DFT results

* monoclinic Si₆C₅Ge (Pm), P_C (site 5 of 5), 20% P-doped: rMS-RPBEl DOS within ~0.4 eV of E_F 0.131 states/eV per atom
* V7Rh (Im-3m), Pt substituting for Rh, 1 in 4: r²SCAN DOS within ~0.4 eV of E_F 1.168 states/eV per atom
* tetragonal Ti₃V₂CN₄ (I4mm), v_V⁰ (next to 6 N), periodic cell with 50 atoms: LDA DOS within ~0.4 eV of E_F 0.472 states/eV per atom
* trigonal NbW₃Se₇Te (P3m1), Bi_W (site 1 of 3), 1 of 9 replaced: rev-vdW-DF2 DOS within ~0.4 eV of E_F 0.334 states/eV per atom
* TaW3Se5Te3 (P3m1), neutral Se vacancy (site 2 of 5), 48-atom cell: HSE (remark: doubtful: the cells may differ in a second way, such as a distortion that only some of them made, so their differences needn't come from the stated change) DOS within ~0.4 eV of E_F 0.165 states/eV per atom
* orthorhombic Ti₂Ru intermetallic (Cmcm), Ti_Ru⁰, periodic cell with 36 atoms: r²SCAN DOS within ~0.4 eV of E_F 0.796 states/eV per atom
* TiAuZnGa (Pmmm), neutral Au vacancy, 32-atom cell: r²SCAN DOS within ~0.4 eV of E_F 0.600 states/eV per atom
* trigonal PtNiCu₂Al₆ intermetallic (P3m1), In_Al (site 6 of 6), 1 of 24 replaced: r²SCAN+rVV10+SOC DOS within ~0.4 eV of E_F 0.186 states/eV per atom
* orthorhombic Ca₂Al₇Ga intermetallic (C222): r²SCAN DOS within ~0.4 eV of E_F 0.274 states/eV per atom
* trigonal Cu₂Al₃ intermetallic (P3̄m1), Ni_Al (11-fold site), 1 of 18 replaced: BEEF-vdW DOS within ~0.4 eV of E_F 0.262 states/eV per atom
* cubic MgZrPdAg intermetallic (F4̄3m), Ag_Zr⁰, periodic cell with 32 atoms: rev-vdW-DF2 DOS within ~0.4 eV of E_F 0.644 states/eV per atom
* TiCo2NiSi5 (P3m1), Nb substituting for Ti, 1 in 4: HSE DOS within ~0.4 eV of E_F 0.276 states/eV per atom